Computed values

β-Si3N4(0001) with 6.0 NH2 and 6.0 NH per nm², after adding 5.3 HCl per nm², one impact of a neutral 50 eV Ar atom, incident along the normal, aimed at a point 0.1 Å from the highest Si atom, on a line that passes 1.22 Å from H 4.1 Å above the top and 0.33 Å from H 3.1 Å above the top, slab at 0 K; r2SCAN molecular dynamics (remark: not checked against measurements; a longer run might end differently; one trajectory, not a mean); relaxed vertical depth of the Ar left in or on the host, below its highest atom, negative above: -5.6 Å; distance from the Ar that stays to the nearest H atom (after relaxing): 5.36 Å; number of the slab's bonds left broken between the atoms that remain, after relaxing: 0.00; number of new slab bonds among the atoms that stay, after relaxing: 1